Calculated properties

When a Cl atom (in ClMoO2; bonded to Mo) of the adsorbed product of the step MoO2Cl2 → MoO2Cl* + Cl* on O(2×1)/Mo(110) with threefold-hollow adsorption at θ_O = 0.5 (areal coverage of 0.89 per square nanometer) is calculated with r2SCAN+rVV10 (remark: the product may have lower forms), the d(Cl–Mo) is 2.28 angstrom and the height above the topmost non-hydrogen atom of the adsorbate-free surface is 3.0 angstrom.